First-principles data

Cu2 Ni1 O3 (Pmmn, orthorhombic), (100) surface plane, top layer Cu2 Ni1 O3, then Cu2 Ni1 O3
functional: r²SCAN+U
occupied surface-state energy relative to the VBM: 0.19 eV
energy separation of unfilled surface states below the conduction-band bottom: 0.55 eV
tensile surface stress τ averaged over in-plane directions: 2.3 N/m

Cd2 Hg1 Mg1 S4 (I-42m, tetragonal), (101) surface plane, top layer half a layer of Hg, then S
functional: r²SCAN+rVV10
occupied surface-state energy relative to the VBM: 0.95 eV
tensile surface stress τ averaged over in-plane directions: 0.1 N/m

strontium vanadate fluorapatite (Sr5V3O12F), (0001) surface plane, top layer half a layer of Sr, then 3 O
functional: DFT (r2SCAN)
occupied surface-state energy relative to the VBM: 0.19 eV
tensile surface stress τ averaged over in-plane directions: 0.3 N/m

gadolinium orthoaluminate (Imma, orthorhombic), (110) surface plane, top layer half a layer of GdO, then O
functional: DFT (r2SCAN)
occupied surface-state energy relative to the VBM: 0.55 eV
tensile surface stress τ averaged over in-plane directions: 0.4 N/m

Ca2B6O11 (P21/c), (001) surface, ending in BO (out of BO2) over B, O (out of BO2), O, BO, BO, CaO2, 2 O, BO, Ca, BO, BO, Ca, BO, 2 O, CaO2, BO, BO, O and BO2
functional: DFT (r2SCAN)
occupied surface-state energy relative to the VBM: 0.93 eV
energy separation of unfilled surface states below the conduction-band bottom: 0.20 eV
tensile surface stress τ averaged over in-plane directions: -0.6 N/m

Al1 In1 N2 (I-42d, tetragonal), (110) surface plane, top layer N, then InAl
functional: DFT (r2SCAN)
occupied surface-state energy relative to the VBM: 0.37 eV
tensile surface stress τ averaged over in-plane directions: -0.4 N/m

Hf1 S1 Se2 (P21/m, monoclinic), (100) surface plane, top layer Se, then S
functional: r²SCAN+rVV10
occupied surface-state energy relative to the VBM: 0.16 eV
tensile surface stress τ averaged over in-plane directions: -0.2 N/m

α-lanthanum scandium borate, (11-1) surface plane, top layer O, then 2 O
functional: DFT (r2SCAN)
occupied surface-state energy relative to the VBM: 0.44 eV
energy separation of unfilled surface states below the conduction-band bottom: 0.34 eV
tensile surface stress τ averaged over in-plane directions: 1.7 N/m

two-layer pseudowollastonite (monocalcium silicate) (C2/c, monoclinic), (11-1) surface plane, top layer Ca, then O, SiO, O and Ca
functional: DFT (r2SCAN)
occupied surface-state energy relative to the VBM: 1.11 eV
tensile surface stress τ averaged over in-plane directions: 0.5 N/m

Al4GeO8 (C2/m), (20-1) surface, ending in O over Al
functional: DFT (r2SCAN)
occupied surface-state energy relative to the VBM: 0.95 eV
tensile surface stress τ averaged over in-plane directions: 1.4 N/m

NbO(PO4) (P4/n), (001) surface, ending in O (out of NbO) over Nb (out of NbO) and 4 O
functional: DFT (r2SCAN)
occupied surface-state energy relative to the VBM: 0.17 eV
energy separation of unfilled surface states below the conduction-band bottom: 0.14 eV
tensile surface stress τ averaged over in-plane directions: 0.9 N/m

dysprosium ferrite orthoferrite, (100) surface plane, top layer 2 O, then Dy
functional: r²SCAN+U
remark: 4f levels left out
occupied surface-state energy relative to the VBM: 0.23 eV
tensile surface stress τ averaged over in-plane directions: 0.9 N/m

Cr1 Cs1 O7 P2 (P21/c, monoclinic), (001) surface plane, top layer O, then O and Cs
functional: r²SCAN+U
occupied surface-state energy relative to the VBM: 0.49 eV
energy separation of unfilled surface states below the conduction-band bottom: 0.78 eV
tensile surface stress τ averaged over in-plane directions: 1.0 N/m

eulytine (bismuth orthosilicate), (110) surface plane, top layer half a layer of O, then half a layer of Bi, half a layer of O, Si, 2 O, Bi, O, O, Si, O, O, Bi, 2 O, Si and 2 O
functional: DFT (r2SCAN)
occupied surface-state energy relative to the VBM: 0.11 eV
energy separation of unfilled surface states below the conduction-band bottom: 1.21 eV
tensile surface stress τ averaged over in-plane directions: 0.0 N/m

Ca2 O8 Sn3 (C2/m, monoclinic), (100) surface plane, top layer Ca, then 4 O
functional: DFT (r2SCAN)
occupied surface-state energy relative to the VBM: 0.12 eV
tensile surface stress τ averaged over in-plane directions: -1.2 N/m

C2H7N4NaO2 (Pnma, orthorhombic), (110) surface plane, top layer H (out of H4N4), then H (out of NaCHO2), C (out of CHN2), half a layer of H, HN2 (out of CHN2), NaCO2 (out of NaCHO2), H, H3N4 (out of H4N4) and H
functional: r²SCAN+rVV10
occupied surface-state energy relative to the VBM: 0.18 eV
tensile surface stress τ averaged over in-plane directions: 0.1 N/m